DFT results

We ran DFT-PBEsol on Cd2Y (Fd-3m) and found that its E$_{form}$ is -0.3 eV/atom.
When monoclinic ordered HfS$_{1.5}$Se$_{0.5}$ (Pm) is calculated with vdW-DF-cx, the E$_{form}$ is -1.7 eV/atom.
When monoclinic Ge$_{2}$Si$_{3}$C$_{3}$ (Pm) is calculated with rVV10, the E$_{form}$ is 0.3 eV/atom.
When PtPd2NiGe2 (P-4m2) is calculated with DFT-r2SCAN, the E$_{form}$ is -0.5 eV/atom.
When orthorhombic PdRb$_{2}$F$_{3}$Br (Amm2) is calculated with PET-MAD-S 1.6+D3(BJ) (machine-learned potential), the E$_{form}$ is -2.2 eV/atom.
We ran DFT-PBEsol on cubic Co$_{4}$AgTi (F$\bar{4}$3m) (remark: doubtful) and found that its E$_{form}$ is -0.1 eV/atom.
When monoclinic ordered Ga$_{0.5}$Al$_{0.5}$As (P2$_{1}$/m) is calculated with PET-OMAD-S (machine-learned potential), the E$_{form}$ is -0.2 eV/atom.
When V3WAl2C2 (P3m1) is calculated with DFT-HSE06 (remark: doubtful: it includes the strain energy of another functional's geometry), the E$_{form}$ is -0.5 eV/atom.